Calculated properties

r²SCAN+rVV10 gives Zn3Te2Se in Cc (remark: without LO-TO splitting) a highest Γ-point phonon frequency of 211 cm^-1.
r²SCAN+rVV10 predicts that W2MoS6 in P3m1 (remark: without LO-TO splitting) has a highest Γ-point phonon frequency of 473 cm^-1.